Computed values

LAK on r²SCAN geometries run on amorphous gallium zinc oxide with an atomic Ga:Zn ratio of 1:2, O atom (neighbours Ga at 1.81 Å (which has 4 O), Zn at 1.86 Å (2 O), Zn at 1.96 Å (4 O); 5.73 Å from the defect) at an O vacancy holding one H (charge 0; as H on metal; the missing O was bonded to 1 Ga and 2 Zn; nearest metals Ga at 1.8 Å, Zn at 1.9 Å, Zn at 2.1 Å, Zn at 3.0 Å and Ga at 3.4 Å) (remark: a learned potential made the glass; this form is never the stable one in HSE06) finished: net s spin on the atom (in its PAW sphere) = 0.005 electrons, net p spin on the atom (in its PAW sphere) = 0.052 electrons
r²SCAN run on amorphous phase of InGaZnO4 (270 K/ps quench), Ga atom (neighbours O at 1.84, 1.85, 1.87 and 1.88 Å; nearest metal Ga at 3.07 Å; 3.31 Å from the defect) at an O vacancy (charge +1; the missing O was bonded to 2 In and 1 Ga; nearest metals In at 1.1 Å, In at 2.4 Å, Ga at 2.9 Å, Ga at 3.3 Å and Zn at 3.7 Å) (remark: a learned potential made the glass; the structure isn't a minimum in HSE06; this form is never the stable one in HSE06) finished: net s spin on the atom (in its PAW sphere) = 0.002 electrons, net p spin on the atom (in its PAW sphere) = -0.001 electrons, net d spin on the atom (in its PAW sphere) = 0.002 electrons
LAK on r²SCAN geometries run on amorphous indium zinc oxide with an atomic In:Zn ratio of 1:3, Zn atom (neighbours O at 1.92, 1.97, 1.97 and 2.09 Å; nearest metal Zn at 2.89 Å; 2.38 Å from the defect) at interstitial H (charge 0; as H on metal; nearest metals Zn at 1.8 Å, Zn at 1.8 Å, Zn at 2.4 Å, Zn at 3.0 Å and Zn at 3.1 Å) (remark: a learned potential made the glass; the structure isn't a minimum in HSE06; this form is never the stable one in HSE06) finished: net s spin on the atom (in its PAW sphere) = -0.003 electrons, net p spin on the atom (in its PAW sphere) = -0.003 electrons, net d spin on the atom (in its PAW sphere) = 0.002 electrons
r²SCAN run on amorphous In-Ga-Zn-O (In:Ga:Zn = 1:1:2), Zn atom (neighbours O at 1.94, 1.95 and 1.99 Å; nearest metal Ga at 2.94 Å; 1.75 Å from the defect) with the most spin in its sphere at an O vacancy (charge +1; the missing O was bonded to 1 In and 2 Zn; nearest metals Zn at 1.7 Å, Zn at 2.2 Å, In at 2.2 Å, Zn at 2.8 Å and In at 3.2 Å) (remark: a learned potential made the glass; it may ionize in a larger cell; this form is never the stable one in HSE06) finished: net s spin on the atom (in its PAW sphere) = 0.062 electrons, net p spin on the atom (in its PAW sphere) = 0.046 electrons, net d spin on the atom (in its PAW sphere) = 0.001 electrons
r²SCAN run on amorphous indium zinc oxide with an atomic In:Zn ratio of 1:2, In atom (neighbours O at 2.10, 2.16, 2.16, 2.22, 2.30 and 2.56 Å; nearest metal Zn at 3.06 Å; 4.36 Å from the defect) at interstitial H (charge 0; as H on metal; nearest metals Zn at 1.7 Å, In at 2.4 Å, Zn at 2.8 Å, In at 2.9 Å and Zn at 3.1 Å) (remark: a learned potential made the glass; the structure isn't a minimum in HSE06; this form is never the stable one in HSE06) finished: net s spin on the atom (in its PAW sphere) = -0.002 electrons, net p spin on the atom (in its PAW sphere) = 0.000 electrons, net d spin on the atom (in its PAW sphere) = 0.001 electrons
r²SCAN run on amorphous Ga-Zn oxide (Ga:Zn = 1:1), Ga atom (neighbours O at 1.81, 1.82 and 1.90 Å; nearest metal Zn at 2.72 Å; 1.73 Å from the defect) with the most spin in its sphere at an O vacancy holding one H (charge 0; as H on metal; the missing O was bonded to 2 Ga and 2 Zn; nearest metals Ga at 1.6 Å, Ga at 1.7 Å, Zn at 2.1 Å, Zn at 2.4 Å and Zn at 2.9 Å) (remark: a learned potential made the glass; this form is never the stable one in HSE06) finished: net s spin on the atom (in its PAW sphere) = 0.042 electrons, net p spin on the atom (in its PAW sphere) = 0.052 electrons, net d spin on the atom (in its PAW sphere) = 0.012 electrons
LAK on r²SCAN geometries run on amorphous indium gallium oxide with an atomic In:Ga ratio of 1:1, In atom (neighbours O at 2.01, 2.11, 2.12, 2.20 and 2.57 Å; H at 2.21 Å; nearest metal In at 3.36 Å; 2.21 Å from the defect) at an O vacancy holding two H (charge +1; as H2; the missing O was bonded to 3 Ga; nearest metals Ga at 1.8 Å, Ga at 2.2 Å, Ga at 2.3 Å, Ga at 3.3 Å and In at 3.4 Å) (remark: a learned potential made the glass; it may ionize in a larger cell; this form is never the stable one in HSE06) finished: net s spin on the atom (in its PAW sphere) = 0.040 electrons, net p spin on the atom (in its PAW sphere) = 0.032 electrons, net d spin on the atom (in its PAW sphere) = 0.007 electrons
HSE06 on r²SCAN geometries run on amorphous In-Ga oxide (In:Ga = 1:5), Ga atom (neighbours O at 1.83, 1.84, 1.88 and 1.94 Å; nearest metal Ga at 2.80 Å; 2.63 Å from the defect) at interstitial H (charge 0; as H on metal; nearest metals Ga at 2.1 Å, Ga at 2.1 Å, Ga at 2.6 Å, Ga at 3.0 Å and Ga at 3.1 Å) (remark: a learned potential made the glass; this form is never the stable one in HSE06) finished: net s spin on the atom (in its PAW sphere) = -0.002 electrons, net p spin on the atom (in its PAW sphere) = -0.003 electrons, net d spin on the atom (in its PAW sphere) = 0.000 electrons
HSE06 on r²SCAN geometries run on amorphous In-Ga oxide (In:Ga = 1:2), O atom (neighbours Ga at 1.91 Å (which has 4 O), Ga at 1.91 Å (4 O), Ga at 1.94 Å (5 O); 2.4 Å from the defect) at an O vacancy holding two H (charge +1; as two H on metals; the missing O was bonded to 1 In and 2 Ga; nearest metals Ga at 1.8 Å, In at 2.4 Å, In at 3.1 Å, Ga at 3.3 Å and Ga at 3.4 Å) (remark: a learned potential made the glass; this form is never the stable one in HSE06) finished: net s spin on the atom (in its PAW sphere) = 0.003 electrons, net p spin on the atom (in its PAW sphere) = 0.026 electrons
HSE06 on r²SCAN geometries run on amorphous In-Ga-Zn oxide (In:Ga:Zn = 1:3:2), Zn atom (neighbours O at 1.89, 1.90 and 1.94 Å; nearest metal Zn at 2.94 Å; 1.88 Å from the defect) at an O vacancy (charge +1; the missing O was bonded to 1 In, 1 Ga and 2 Zn; nearest metals Ga at 1.6 Å, Zn at 1.9 Å, Zn at 2.3 Å, In at 2.7 Å and Ga at 3.5 Å) (remark: a learned potential made the glass; this form is never the stable one in HSE06) finished: net s spin on the atom (in its PAW sphere) = 0.007 electrons, net p spin on the atom (in its PAW sphere) = 0.021 electrons, net d spin on the atom (in its PAW sphere) = 0.016 electrons
HSE06 on r²SCAN geometries run on amorphous In-Ga-Zn-O (In:Ga:Zn = 1:4:1), O atom (neighbours Ga at 1.87 Å (which has 4 O), Zn at 2.18 Å (4 O), Ga at 2.23 Å (4 O), In at 2.25 Å (6 O); 2.93 Å from the defect) at an O vacancy (charge +1; the missing O was bonded to 1 Ga and 2 Zn; nearest metals Zn at 1.6 Å, Ga at 2.0 Å, Zn at 2.2 Å, Ga at 3.2 Å and In at 3.6 Å) (remark: a learned potential made the glass; this form is never the stable one in HSE06) finished: net s spin on the atom (in its PAW sphere) = 0.004 electrons, net p spin on the atom (in its PAW sphere) = 0.053 electrons
HSE06 on r²SCAN geometries run on amorphous gallium zinc oxide with an atomic Ga:Zn ratio of 1:5, Zn atom (neighbours O at 1.93, 1.93 and 1.94 Å; nearest metal Zn at 2.88 Å; 1.83 Å from the defect) at an O vacancy (charge +1; the missing O was bonded to 4 Zn; nearest metals Zn at 1.8 Å, Zn at 2.1 Å, Zn at 2.3 Å, Zn at 2.5 Å and Zn at 3.4 Å) (remark: a learned potential made the glass; this form is never the stable one in HSE06) finished: net s spin on the atom (in its PAW sphere) = 0.022 electrons, net p spin on the atom (in its PAW sphere) = 0.028 electrons, net d spin on the atom (in its PAW sphere) = 0.013 electrons
LAK on r²SCAN geometries run on amorphous In-Ga-Zn oxide (In:Ga:Zn = 3:1:2), O atom (neighbours Zn at 1.99 Å (which has 4 O), Zn at 2.01 Å (5 O), In at 2.08 Å (6 O), Zn at 2.10 Å (5 O); H at 2.04 Å; 2.04 Å from the defect) at interstitial H (charge 0; as H on metal; nearest metals Zn at 1.7 Å, Zn at 1.9 Å, Zn at 2.7 Å, In at 3.0 Å and Zn at 3.1 Å) (remark: a learned potential made the glass; the structure isn't a minimum in HSE06; this form is never the stable one in HSE06) finished: net s spin on the atom (in its PAW sphere) = 0.009 electrons, net p spin on the atom (in its PAW sphere) = 0.112 electrons
LAK on r²SCAN geometries run on amorphous gallium zinc oxide with an atomic Ga:Zn ratio of 2:1, Ga atom (neighbours O at 1.82, 1.83, 1.86 and 1.93 Å; nearest metal Ga at 3.03 Å; 4.93 Å from the defect) at an O vacancy (charge +1; the missing O was bonded to 2 Ga and 1 Zn; nearest metals Ga at 1.9 Å, Zn at 2.0 Å, Ga at 2.2 Å, Ga at 3.2 Å and Ga at 3.5 Å) (remark: a learned potential made the glass; this form is never the stable one in HSE06) finished: net s spin on the atom (in its PAW sphere) = 0.002 electrons, net p spin on the atom (in its PAW sphere) = 0.002 electrons, net d spin on the atom (in its PAW sphere) = 0.001 electrons
HSE06 on r²SCAN geometries run on amorphous In-Ga-Zn oxide (In:Ga:Zn = 5:1:3), In atom (neighbours O at 2.08, 2.09, 2.11, 2.22 and 2.34 Å; nearest metal Ga at 3.13 Å; 2.48 Å from the defect) at an O vacancy (charge +1; the missing O was bonded to 3 In and 1 Zn; nearest metals Zn at 1.8 Å, In at 2.2 Å, In at 2.3 Å, In at 2.5 Å and In at 3.6 Å) (remark: a learned potential made the glass; it may ionize in a larger cell; this form is never the stable one in HSE06) finished: net s spin on the atom (in its PAW sphere) = 0.004 electrons, net p spin on the atom (in its PAW sphere) = 0.001 electrons, net d spin on the atom (in its PAW sphere) = 0.001 electrons
r²SCAN run on amorphous In-Ga-Zn-O (In:Ga:Zn = 1:3:6), Zn atom (neighbours O at 1.89, 1.91, 2.12 and 2.15 Å; H at 1.71 Å; nearest metal Ga at 2.85 Å; 1.71 Å from the defect) at interstitial H (charge 0; as H on metal; nearest metals Zn at 1.7 Å, Zn at 1.7 Å, Ga at 2.5 Å, Zn at 2.9 Å and In at 3.4 Å) (remark: a learned potential made the glass; the structure isn't a minimum in HSE06; this form is never the stable one in HSE06) finished: net s spin on the atom (in its PAW sphere) = -0.012 electrons, net p spin on the atom (in its PAW sphere) = 0.005 electrons, net d spin on the atom (in its PAW sphere) = 0.082 electrons
r²SCAN run on amorphous In-Ga-Zn-O (In:Ga:Zn = 2:3:1), O atom (neighbours Ga at 1.90 Å (which has 4 O), Zn at 2.03 Å (4 O), Ga at 2.03 Å (5 O), In at 2.19 Å (5 O); 2.37 Å from the defect) at an O vacancy (charge +1; the missing O was bonded to 1 In and 2 Ga; nearest metals Ga at 1.8 Å, In at 2.1 Å, Ga at 2.6 Å, Ga at 3.4 Å and Ga at 3.7 Å) (remark: a learned potential made the glass; this form is never the stable one in HSE06) finished: net s spin on the atom (in its PAW sphere) = 0.009 electrons, net p spin on the atom (in its PAW sphere) = 0.036 electrons
LAK on r²SCAN geometries run on amorphous Ga2O3, Ga atom (neighbours O at 1.85, 1.87, 1.95 and 1.96 Å; H at 2.00 Å; nearest metal Ga at 3.12 Å; 1.83 Å from the defect) at an O vacancy holding one H (charge 0; as H on metal; the missing O was bonded to 3 Ga; nearest metals Ga at 1.8 Å, Ga at 2.0 Å, Ga at 2.6 Å, Ga at 2.7 Å and Ga at 3.0 Å) (remark: a learned potential made the glass; it may ionize in a larger cell; this form is never the stable one in HSE06) finished: net s spin on the atom (in its PAW sphere) = 0.014 electrons, net p spin on the atom (in its PAW sphere) = 0.008 electrons, net d spin on the atom (in its PAW sphere) = 0.001 electrons
HSE06 on r²SCAN geometries run on amorphous indium gallium oxide with an atomic In:Ga ratio of 2:1, In atom (neighbours O at 2.04, 2.07, 2.16, 2.19 and 2.28 Å; nearest metal In at 3.07 Å; 2.52 Å from the defect) at an O vacancy (charge +1; the missing O was bonded to 2 In and 2 Ga; nearest metals Ga at 1.8 Å, In at 2.5 Å, Ga at 2.6 Å, In at 2.8 Å and Ga at 3.4 Å) (remark: a learned potential made the glass; it may ionize in a larger cell; this form is never the stable one in HSE06) finished: net s spin on the atom (in its PAW sphere) = 0.009 electrons, net p spin on the atom (in its PAW sphere) = 0.008 electrons, net d spin on the atom (in its PAW sphere) = 0.006 electrons
r²SCAN run on amorphous In-Ga-Zn oxide (In:Ga:Zn = 10:1:1), In atom (neighbours O at 2.11, 2.12, 2.13 and 2.15 Å; nearest metal In at 3.32 Å; 2.16 Å from the defect) with the most spin in its sphere at an O vacancy (charge +1; the missing O was bonded to 4 In; nearest metals In at 2.2 Å, In at 2.3 Å, In at 2.4 Å and In at 2.7 Å) (remark: a learned potential made the glass; it may ionize in a larger cell; this form is never the stable one in HSE06) finished: net s spin on the atom (in its PAW sphere) = 0.063 electrons, net p spin on the atom (in its PAW sphere) = 0.043 electrons, net d spin on the atom (in its PAW sphere) = 0.004 electrons
HSE06 on r²SCAN geometries run on amorphous In-Ga-Zn-O (In:Ga:Zn = 4:1:1), O atom (neighbours Zn at 1.94 Å (which has 4 O), Zn at 1.95 Å (4 O), In at 2.10 Å (5 O), In at 2.38 Å (6 O); 2.38 Å from the defect) at interstitial H (charge 0; as H on metal; nearest metals Zn at 2.0 Å, In at 2.2 Å, Zn at 2.6 Å, In at 2.8 Å and In at 3.1 Å) (remark: a learned potential made the glass; the structure isn't a minimum in HSE06; this form is never the stable one in HSE06) finished: net s spin on the atom (in its PAW sphere) = 0.003 electrons, net p spin on the atom (in its PAW sphere) = 0.093 electrons
HSE06 on r²SCAN geometries run on amorphous In-Ga-Zn-O (In:Ga:Zn = 4:2:3), O atom (neighbours In at 2.19 Å (which has 4 O), In at 2.21 Å (5 O), In at 2.26 Å (6 O), In at 2.35 Å (4 O); 2.92 Å from the defect) at an O vacancy (charge +1; the missing O was bonded to 1 In, 1 Ga and 1 Zn; nearest metals In at 1.5 Å, Zn at 2.1 Å, Zn at 2.8 Å, Ga at 3.2 Å and Ga at 3.4 Å) (remark: a learned potential made the glass; this form is never the stable one in HSE06) finished: net s spin on the atom (in its PAW sphere) = 0.009 electrons, net p spin on the atom (in its PAW sphere) = 0.053 electrons
HSE06 on r²SCAN geometries run on amorphous indium zinc oxide with an atomic In:Zn ratio of 1:5, O atom (neighbours Zn at 2.04 Å (which has 5 O), Zn at 2.05 Å (4 O), In at 2.22 Å (6 O), In at 2.31 Å (5 O), In at 2.61 Å (6 O); H at 2.25 Å; 2.25 Å from the defect) at interstitial H (charge 0; as H on metal; nearest metals Zn at 1.7 Å, Zn at 2.2 Å, Zn at 2.6 Å, In at 2.6 Å and Zn at 2.6 Å) (remark: a learned potential made the glass; this form is never the stable one in HSE06) finished: net s spin on the atom (in its PAW sphere) = 0.004 electrons, net p spin on the atom (in its PAW sphere) = 0.081 electrons
r²SCAN run on amorphous Ga-Zn oxide (Ga:Zn = 5:1), Ga atom (neighbours O at 1.82, 1.84, 1.85 and 1.88 Å; nearest metal Zn at 2.91 Å; 4.97 Å from the defect) at an O vacancy holding two H (charge +1; as one H on metal and a hydroxyl; the missing O was bonded to 3 Ga; nearest metals Ga at 1.8 Å, Ga at 1.9 Å, Ga at 2.3 Å, Zn at 2.8 Å and Ga at 3.0 Å) (remark: a learned potential made the glass; this form is never the stable one in HSE06) finished: net s spin on the atom (in its PAW sphere) = 0.005 electrons, net p spin on the atom (in its PAW sphere) = 0.003 electrons, net d spin on the atom (in its PAW sphere) = 0.001 electrons